Calculated properties

a-Zn0.56Ga0.29Zr0.15Ox | r2SCAN+rVV10 (remark: a learned potential made the glass) | Cahill–Pohl κ_min at 300 K 0.99 W/(m K) | high-temperature k_min from the Cahill model 1.1 W/(m K) | longitudinal speed of sound 5.33 km s⁻¹ | transverse acoustic velocity 2.68 km s⁻¹
a-Ge–Sb–Se (10 at.% Ge, 11 at.% Sb and 79 at.% Se) | r2SCAN+rVV10 (remark: a learned potential made the glass; its conductivities tend to be high) | Cahill–Pohl κ_min at 300 K 0.24 W/(m K) | high-temperature k_min from the Cahill model 0.24 W/(m K) | longitudinal speed of sound 2.07 km s⁻¹ | transverse acoustic velocity 1.09 km s⁻¹
amorphous Ti83Ta17 oxide | r2SCAN+rVV10 (remark: a learned potential made the glass) | Cahill–Pohl κ_min at 300 K 1.1 W/(m K) | high-temperature k_min from the Cahill model 1.2 W/(m K) | longitudinal speed of sound 5.63 km s⁻¹ | transverse acoustic velocity 2.92 km s⁻¹
a-Sn0.58In0.24Mg0.18Ox | r2SCAN+rVV10 (remark: a learned potential made the glass) | Cahill–Pohl κ_min at 300 K 0.99 W/(m K) | high-temperature k_min from the Cahill model 1.1 W/(m K) | longitudinal speed of sound 5.41 km s⁻¹ | transverse acoustic velocity 2.76 km s⁻¹
amorphous Si30Te50Se20 | r2SCAN+rVV10 (remark: a learned potential made the glass; its conductivities tend to be high) | Cahill–Pohl κ_min at 300 K 0.24 W/(m K) | high-temperature k_min from the Cahill model 0.24 W/(m K) | longitudinal speed of sound 2.22 km s⁻¹ | transverse acoustic velocity 1.22 km s⁻¹
a-Hf-Si-Al-O-N (cation ratio Hf:Si:Al = 56:27:17, N/(N+O) = 0.06) | r2SCAN+rVV10 (remark: a learned potential made the glass) | Cahill–Pohl κ_min at 300 K 0.99 W/(m K) | high-temperature k_min from the Cahill model 1.1 W/(m K) | longitudinal speed of sound 5.21 km s⁻¹ | transverse acoustic velocity 2.76 km s⁻¹
a-Ge–As–Se (47 at.% Ge, 16 at.% As and 37 at.% Se) | r2SCAN+rVV10 (remark: a learned potential made the glass; its conductivities tend to be high) | Cahill–Pohl κ_min at 300 K 0.41 W/(m K) | high-temperature k_min from the Cahill model 0.42 W/(m K) | longitudinal speed of sound 3.10 km s⁻¹ | transverse acoustic velocity 1.74 km s⁻¹
a-HfZrLuOx (Hf:Zr:Lu = 79:11:10) | r2SCAN+rVV10 (remark: a learned potential made the glass) | Cahill–Pohl κ_min at 300 K 0.92 W/(m K) | high-temperature k_min from the Cahill model 1.0 W/(m K) | longitudinal speed of sound 4.85 km s⁻¹ | transverse acoustic velocity 2.49 km s⁻¹
a-Hf0.5Mg0.28Zr0.22Ox | r2SCAN+rVV10 (remark: a learned potential made the glass) | Cahill–Pohl κ_min at 300 K 0.99 W/(m K) | high-temperature k_min from the Cahill model 1.1 W/(m K) | longitudinal speed of sound 5.21 km s⁻¹ | transverse acoustic velocity 2.72 km s⁻¹
a-Ge–Se–S (25 at.% Ge, 8 at.% Se and 67 at.% S) | r2SCAN+rVV10 (remark: a learned potential made the glass; its conductivities tend to be high) | Cahill–Pohl κ_min at 300 K 0.30 W/(m K) | high-temperature k_min from the Cahill model 0.30 W/(m K) | longitudinal speed of sound 2.45 km s⁻¹ | transverse acoustic velocity 1.30 km s⁻¹
amorphous Ge22Se39Te39 | r2SCAN+rVV10 (remark: a learned potential made the glass; its conductivities tend to be high) | Cahill–Pohl κ_min at 300 K 0.23 W/(m K) | high-temperature k_min from the Cahill model 0.24 W/(m K) | longitudinal speed of sound 2.12 km s⁻¹ | transverse acoustic velocity 1.14 km s⁻¹
a-Si–N–O (68 at.% Si, 24 at.% N and 8 at.% O, 2.502 g/cc) | r2SCAN+rVV10 (remark: a learned potential made the glass) | Cahill–Pohl κ_min at 300 K 1.2 W/(m K) | high-temperature k_min from the Cahill model 1.6 W/(m K) | longitudinal speed of sound 8.11 km s⁻¹ | transverse acoustic velocity 4.78 km s⁻¹
amorphous Si28Sr26Al23Zr23 oxynitride with 44% N | r2SCAN+rVV10 (remark: a learned potential made the glass) | Cahill–Pohl κ_min at 300 K 1.0 W/(m K) | high-temperature k_min from the Cahill model 1.2 W/(m K) | longitudinal speed of sound 5.94 km s⁻¹ | transverse acoustic velocity 3.16 km s⁻¹
a-Si0.34Nb0.33Ta0.28Pb0.05Ox | r2SCAN+rVV10 (remark: a learned potential made the glass) | Cahill–Pohl κ_min at 300 K 0.74 W/(m K) | high-temperature k_min from the Cahill model 0.79 W/(m K) | longitudinal speed of sound 3.97 km s⁻¹ | transverse acoustic velocity 2.36 km s⁻¹
a-As–Te–Se (50 at.% As, 42 at.% Te and 8 at.% Se) | r2SCAN+rVV10 (remark: a learned potential made the glass; its conductivities tend to be high) | Cahill–Pohl κ_min at 300 K 0.26 W/(m K) | high-temperature k_min from the Cahill model 0.26 W/(m K) | longitudinal speed of sound 2.22 km s⁻¹ | transverse acoustic velocity 1.21 km s⁻¹
a-Ta0.64Ba0.36Ox | r2SCAN+rVV10 (remark: a learned potential made the glass) | Cahill–Pohl κ_min at 300 K 0.62 W/(m K) | high-temperature k_min from the Cahill model 0.65 W/(m K) | longitudinal speed of sound 3.64 km s⁻¹ | transverse acoustic velocity 1.88 km s⁻¹